DFT results

According to rSCAN, CoAl3 [Cmcm] has a density of states within about 0.4 eV of the Fermi level of 0.287 states/eV per atom.
At the LDA level, the (11-20) surface of Co2Cu5 [R-3m] (5.0 Å film) shows a work function of 4.43 eV.
At the rVV10 level, a two-dimensional structure of ZrTeS₄ [C2/m] (1 layer) shows a formation energy of -0.77 eV per atom.
According to WC, Y₃AuZn₂ [P3̄m1] has a density of states within about 0.4 eV of the Fermi level of 0.852 states/eV per atom.